DFT results

Crystal & Symmetry & Method & Atomic volume [Å^3/atom] \\
\hline
Sc2O & R-3m & r²SCAN+rVV10 & 15.4 \\